- BaSnO3(100) on a PrOBr(001) substrate, lattice match 2: r2SCAN+rVV10 work of separation 0.306 J/m², shortest distance across 3.09 Å, interface dipole 0.495 eV
- tetragonal ZrO2(101) on HfS2(0001): r2SCAN+rVV10 with HSE06 band edges valence offset (film less substrate) -0.769 eV, conduction offset (film less substrate) 3.08 eV
- Pt3Ta on amorphous ZrO2: r2SCAN (remark: a learned potential made the glass; this method failed a lab check: effective work function on HfO₂) effective work function 4.58 eV
- 4H SiC(0001)B on a MnPS3(001) substrate, lattice match 2: r2SCAN+rVV10 work of separation 0.561 J/m², shortest distance across 2.38 Å, interface dipole 0.821 eV
- Fm-3m KI(100) on P-421m AgYTe2(100), fit 2: r2SCAN+rVV10 work of separation 0.138 J/m², shortest distance across 3.73 Å, interface dipole -0.0760 eV
- VN(100) on a Fe(100) substrate: r2SCAN+rVV10 shortest distance across 1.92 Å, contact potential -0.0676 eV
- Bi2Se3(0001) on Ag3AsSe3(11-20): r2SCAN+rVV10 with HSE06 band edges valence offset (film less substrate) -1.11 eV, conduction offset (film less substrate) -2.23 eV
- Ir(111) on a MnPt(101) substrate: r2SCAN+rVV10 work of separation 4.50 J/m², shortest distance across 2.69 Å, contact potential 0.600 eV
- Ti5Si3/BeTe(110) stack: r2SCAN with HSE06 band edges (remark: this method failed a lab check: a barrier's change between two contacts on one III–V crystal; this method failed a lab check: a barrier's change between two nitrides or other such compounds on Si or Ge) electron barrier 1.34 eV, hole barrier 1.06 eV
- Fm-3m Au(111) on P21/c Sr2B2O5(001): r2SCAN+rVV10 shortest distance across 2.38 Å, interface dipole 1.53 eV
- Al(100) on a NiO(100) substrate: r2SCAN+rVV10 (remark: this method failed a lab check: work of separation) work of separation 2.40 J/m²
- Hg0.6875Zn0.3125Se0.125Te0.875/Hg0.5625Mg0.4375Te on CdTe(001): HSE06 with spin–orbit coupling electron barrier from the first layer into the second 0.538 eV, hole barrier from the first layer into the second 0.361 eV, calculated first layer's gap 0.0683 eV, calculated second layer's gap 0.968 eV
- Si1−xGex (x = 0.1875)/Si1−xSnx (x = 0.09375) (substrate: Si(001)): HSE06 with spin–orbit coupling electron barrier from the first layer into the second -0.0855 eV, hole barrier from the first layer into the second -0.202 eV, calculated first layer's gap 0.980 eV, calculated second layer's gap 0.693 eV
- Al(111) in contact with MgF2(101): r2SCAN+rVV10 with HSE06 band edges electron barrier 2.53 eV
- AgScO2(01-12) on a tetragonal BaTiO3(100) substrate: r2SCAN+rVV10 work of separation 1.22 J/m², shortest distance across 1.92 Å, interface dipole -0.0890 eV
- Ta/a-ZrO2 stack: r2SCAN (remark: a learned potential made the glass; this method failed a lab check: effective work function on HfO₂) effective work function 3.96 eV
- film of NbIr3(100) on cubic CuI(100): r2SCAN+rVV10 with HSE06 band edges (remark: this method failed a lab check: a barrier's change between two metals on one substrate) electron barrier 2.00 eV, hole barrier 0.555 eV
- YAlO3(100) on a Lu2Sn2O7(110) substrate: r2SCAN+rVV10 work of separation 1.29 J/m², shortest distance across 2.03 Å, interface dipole 0.421 eV
- LuTc2AlC in #63: r2SCAN volume 15.2 Å³ per atom
- P63/mmc Mg(0001) on P63/mmc BN(0001): r2SCAN+rVV10 shortest distance across 3.90 Å, interface dipole 0.466 eV
- TaPtBe in Pnma: r2SCAN density 15.83 g/cm³, energy above competing phases -6 meV/atom, cohesive energy 6.48 eV/atom, states at Fermi level 0.63 per eV per atom
- Im-3m Fe(111) on Pnma SrZnO2(001): r2SCAN+rVV10 (remark: this method failed a lab check: work of separation) work of separation 1.83 J/m²
- BeO(10-10) on Mg3Sb2(10-11): r2SCAN+rVV10 with HSE06 band edges valence offset (film less substrate) -4.97 eV, conduction offset (film less substrate) 4.11 eV
- HoCoNi2Be2 (221) surface in #65: r2SCAN surface energy 2.21 J/m²